Within DFT (PBEsol), InAl4NAs4 [Imm2] (on the lattice of GaAl4NAs4) is found to have a calculated smallest direct gap of 0.332 eV.